Simulation summary

RhCuAl2 in P4/mmm, +2% biaxial strain in the (001) plane, other dimensions held / GGA-PBEsol / mean density of states in a window of roughly ±0.2 eV centred on EF 0.339 states/eV per atom / average band velocity magnitude at EF 6.504 10⁵ m/s / strain-induced change in total energy 11.10 meV atom⁻¹ / mean in-plane normal stress in the tension-positive convention 6.505 GPa
EuHfO2Cl2 in P4mm / r²SCAN (remark: doubtful) / mean density of states in a window of roughly ±0.2 eV centred on EF 0.458 states/eV per atom / spin polarization near the Fermi level 77.15 %